Calculations on SnTiSiO6 (P1) with LAK yield an electron band mass of 0.98 m0. Calculations on ordered Ge0.375Si0.625 (Cm, monoclinic) with AM05 (remark: doubtful) yield an electron band mass of 0.27 m0. With GGA-PBE, we obtain for ZnMgGe2O6 (R3, rhombohedral) an electron band mass of 0.27 m0. With GGA-PBEsol, we obtain for demicheleite-(I) (bismuth thioiodide) (Pnma, orthorhombic) an electron band mass of 0.30 m0.